DFT results

1. bare Ru(0001), surface Ru atom (bonded to 9 Ru, and to N of the adsorbate; 0.1 Å above the adsorbate-free surface's top heavy atom; one of 2 alike) beside intact adsorbed Ti(NMe2)4, coverage 0.99 per nm²: r²SCAN+rVV10 shortest bond length Ru-Ru 2.65 Å, longest bond length Ru-Ru 2.85 Å, bond length Ru-N (to the adsorbate) 2.17 Å
2. corundum (aluminium oxide), substitutional Sn on the Al site, +1 charge state, 1 × 10²⁰ defects per cm³, excluding phonon scattering by free carriers: PBEsol (partly with r²SCAN force constants) + T-matrix and Boltzmann transport (remark: the same calculation in r2SCAN missed its lab check on dopants that give free carriers) mean phonon-defect scattering rate from the mass change alone (2 THz) 1.3 ns⁻¹, mean phonon-defect scattering rate from the mass change alone (3 THz) 12 ns⁻¹, mean phonon-defect scattering rate from the mass change alone (4 THz) 120 ns⁻¹, mean phonon-defect scattering rate from the mass change alone (6 THz) 120 ns⁻¹, mean phonon-defect scattering rate from the mass change alone (8 THz) 72 ns⁻¹, mean phonon-defect scattering rate from the mass change alone (12 THz) 39 ns⁻¹
3. Sb + La system (two neutral atoms in free space), lowest-energy state found, classical scattering from the repulsive branch, as a function of c.m. collision energy: scalar-relativistic r²SCAN (remark: not checked against measurements) momentum-transfer cross section (at 100 eV) 6.25 Å², momentum-transfer cross section (at 300 eV) 3.86 Å², momentum-transfer cross section (at 1000 eV) 2.13 Å², momentum-transfer cross section (at 3000 eV) 1.14 Å²
4. cobalt diiodide in No. 12: rev-vdW-DF2 (remark: not checked against measurements; open d shells are described poorly without a U) energy of formation (from solid Co and I₂ gas) -0.28 eV/atom
5. rupture of the Si(OH)-Si backbond by OH⁻ in an aqueous medium at a dimer of Si(100) modeled as a Si9 cage with H termination, microsolvated by 3 extra waters, 1 mol/L etchant, associative route: ωB97M-V/C-PCM//B3LYP-D4 (remark: this method missed its lab check; the change with temperature is unreliable) log10 of the Eyring rate per bond in s⁻¹ (80 °C, 1 mol/L of etchant) 4.8
6. zinc-blende ZnTe, substitutional C on the Zn site: DD-RSH-CAM distance from the C atom to its nearest neighbour, Zn (charge -2) 1.93 Å, displacement of the C atom from the lattice site (charge -2) 2.54 Å, distance from the C atom to its nearest neighbour, Zn (charge -3) 1.93 Å, displacement of the C atom from the lattice site (charge -3) 2.61 Å
7. H-terminated Si(110) with one H per top-layer Si atom, surface unit cell of 1.25 nm²: r²SCAN+rVV10 highest occupied level of the slab's upper half (relative to vacuum) -4.82 eV, lowest unoccupied level of the slab's upper half (relative to vacuum) -3.59 eV
8. nitrogen vacancy near the Si4O5N2/Si(001) interface, at a depth of 0.4 Å in amorphous Si4O5N2 from interface 1, 3-fold coordinated by Si: HSE06 (remark: one site in one model; one charge is only metastable; this method missed its lab check) transition level above valence band of Si (0/-1) 1.27 eV, transition level below conduction band of Si (0/-1) -0.15 eV, transition level above valence band of amorphous Si4O5N2 (0/-1) 3.75 eV, transition level below conduction band of amorphous Si4O5N2 (0/-1) 2.25 eV